a shorted capacitor of polar (Pca21) Hf0.5Zr0.5O2 (001) between Mo(110) electrodes, 8 cation planes thick, ordered alloy, bcc Mo strained to fit the film, abrupt single-domain model, polarization counted from cubic fluorite, with Ta in place of the metal of the electrode's first plane at its top interface, polarized away from the top interface by TASK on r2SCAN+rVV10 geometries (remark: not checked against measurements) → ΔSBH_n (top interface, relative to unmodified) -0.32 eV
a shorted capacitor of wurtzite Al0.67Sc0.33N (0001) between Mo(110) electrodes, 8 cation planes thick, ordered alloy with zigzag chains of the rarer cation, bcc Mo strained to fit the film, abrupt single-domain model, with Nb in place of the metal of the electrode's first plane at its top interface, polarized toward the top interface by TASK on r2SCAN+rVV10 geometries (remark: not checked against measurements) → ΔSBH_n (top interface, relative to unmodified) -0.07 eV